DFT results

compound & symmetry & case & method & remark & result \\
\hline
CH$_{3}$N(CH$_{3}$)CHCH$_{2}$/NiSi(010) (Ni/Si-terminated, axis convention b < a < c) & - & - & rev-vdW-DF2 & this method missed its lab check & adsorption energy (negative if bound) -2.05 eV; formation energy (against CH4(g), NH3(g) and H2(g)) 2.37 eV \\
gas-phase reaction SiF2(CH3)2 → SiF(CH2)(CH3) + HF & - & - & PBE0-D3(BJ) & not checked against measurements & reaction enthalpy at 298 K 389.0 kJ/mol; reaction entropy at 298 K and 1 bar 149 J/(mol K) \\
gaseous MoOI2 & - & name: diiodooxomolybdenum & ωB97M-V//ωB97X-D3(BJ) & not checked against measurements & adiabatic ionization energy 8.85 eV; adiabatic electron affinity 2.49 eV \\
Al$_{3}$Zr$_{4}$ & P6/mmm & after r2SCAN structural relaxation & LAK + Boltzmann transport with a constant mean free path & the same calculation in r2SCAN missed its lab check; may not be converged & ordinary weak-field Hall coefficient at 295 K (negative if electron-like) (field along a) 0.513 ×10⁻¹⁰ m³/C; ordinary weak-field Hall coefficient at 295 K (negative if electron-like) (field along c) 5.47 ×10⁻¹⁰ m³/C; ordinary weak-field Hall coefficient at 295 K (negative if electron-like) (averaged over directions) 2.17 ×10⁻¹⁰ m³/C \\
isolated neutral Sc–Hg diatomic system & - & lowest-energy electronic solution found & scalar-relativistic r2SCAN & - & energy of the next electron configuration found above the lowest (1.6 Å apart) 0.13 eV; energy of the next electron configuration found above the lowest (1.8 Å apart) 0.28 eV; energy of the next electron configuration found above the lowest (2 Å apart) 0.33 eV; energy of the next electron configuration found above the lowest (2.2 Å apart) 0.27 eV; energy of the next electron configuration found above the lowest (2.4 Å apart) 0.18 eV; energy of the next electron configuration found above the lowest (2.6 Å apart) 0.05 eV \\
SiF$_{2}$N(CH$_{3}$)$_{2}$* → N(CH$_{3}$)$_{2}$* + SiF$_{2}$* on Si-terminated tetragonal MoSi$_{2}$(112) & - & - & RPBE//rev-vdW-DF2 & not checked against measurements & reaction energy (each species adsorbed separately) 0.17 eV \\
normal Zn-O bond near the interface of a-HfO$_{2}$ on a-In$_{3}$GaZn$_{2}$O$_{8}$ & - & 0.9 Å into the amorphous HfO2 from interface 1, total charge 0, reaction: among the atoms of Zn-O + HF, a step that breaks O-H and Hf-O and forms Zn-O, O-Hf and O-H & hybrid DFT (HSE06) & one path at one site in one model; not checked against measurements & energy of the initial state relative to the neutral site alone and HF in the gas -0.62 eV; energy of the final state relative to the neutral site alone and HF in the gas -1.20 eV \\
SiOCH model surface of methylated a-SiO$_{2}$ (2.8 Si-CH$_{3}$/nm², 1.4 OH/nm²) & - & reaction O-H* + BuCHCH2 → O-(BuCHCH2·H)* (BuCHCH2 = 1-hexene), supercell area of 1.45 nm² & ωB97M-V//r2SCAN+rVV10 & r2SCAN+rVV10 missed its lab check on barriers; one patch of a glass that a learned potential made; the slab may have a lower form & activation barrier (from the adsorbed state) 2.03 eV; transition-state energy (relative to the separated reactants) 1.33 eV \\
Si at the Ir/TaN coincidence phase boundary, (111) plane of Ir against the Ta-terminated (0001) plane of WC-type TaN & - & A = 1.02 nm² per solute, coincidence lattice of 16:13 surface meshes, azimuthal rotation 13.9°, TaN strained by 2.7% and 2.7% & DFT (r2SCAN) & this method missed its lab check; an idealized interface, with no sites tried inside the TaN; the host has moments that may be an artifact; the conductor would break within itself first & Rice-Wang change in the work of separation per solute atom (negative if embrittling) (solute on the Ir fracture surface) -0.77 eV; change in the work of separation per area (solute on the Ir fracture surface) -0.12 J/m² \\
gas-phase reaction Rh(allyl)(C2H4)2 + H2 → RhH(C2H4)2 + propene & - & - & r2SCAN-D4//PBE0-D3(BJ) & not checked against measurements; the saddle lies below the separated products; oxidative addition wasn't searched & activation enthalpy at 298 K (one step, from separated reactants) 36.2 kJ/mol \\
rupture of the Si–Si bond in SiH$_{2}$(SiH$_{3}$)-SiH$_{3}$ (a cluster representing silicon) by hydrolysis in aqueous medium with NH$_{3}$ as promoter & - & plus 3 explicit H2O, etchant conc. 1 M, proceeding associatively & DLPNO-CCSD(T)/CBS//B3LYP-D4 plus ωB97M-V/SMD solvation & this method missed its lab check; the change with temperature is unreliable & log10 of the Eyring rate per bond in s⁻¹ (80 °C, 1 mol/L of etchant) -3.5 \\
CF4 adsorbed on amorphous InGaZnO4 with 6.9 OH per nm² & - & coverage 0.86 per nm², intact & r2SCAN+rVV10 & one small patch, and a learned potential made the glass; the surface is metastable, as it has a lower form & shortest nonbonded distance from adsorbate F to surface Ga 2.83 Å; largest change in C-F bond length on adsorption -0.011 Å \\
amorphous Si$_{3}$N$_{4}$ with F and NH surface densities of 4.3 and 4.3 nm⁻², respectively & - & reaction MoCl5 → MoCl4* + Cl* (opening one of the surface's Si-N bonds), supercell area of 1.16 nm² & rev-vdW-DF2//r2SCAN+rVV10 & r2SCAN+rVV10 missed its lab check on barriers; its edge-sharing tetrahedra may be unusually reactive; one patch of a glass that a learned potential made; the slab has a lower form & activation barrier (from the adsorbed state) 0.49 eV; transition-state energy (relative to the separated reactants) -0.34 eV \\
adsorbate-free Ir(111) & - & N atom (bonded to 3 H, and to Ir of the surface) of intact adsorbed NH3, 0.98 nm⁻² coverage & r2SCAN+rVV10 & - & bond length N-H 1.02 Å; bond length N-Ir (to the surface) 2.14 Å; height above the adsorbate-free surface's top heavy atom 2.2 Å \\
Si & Fd-3m & Sn on Si's site at the Frank partial of interstitial type, Burgers vector 1/3⟨111⟩, line along ⟨110⟩, fault plane (111), core structure: 5/7 ring, with every atom fourfold, one defect per 15.4 Å of line & DFT (r2SCAN) & - & distance from Sn to its nearest atom (at the core, charge 0) 2.57 Å; Löwdin charge of Sn (at the core, charge 0) 0.16 e; distance of its best site from the core's centre (charge 0) 3.6 Å; excess Voronoi volume of its best site in the clean core (charge 0) 10.2 % \\
gas-phase dissociative ionization e⁻ + Si(OH)(OMe)2 → Si(OH)(OMe) + OCH3⁺ (rearranged) + 2 e⁻ & - & - & PBE0-D3(BJ)//ωB97X-D3(BJ) & not checked against measurements & thermochemical threshold energy at 0 K 10.15 eV \\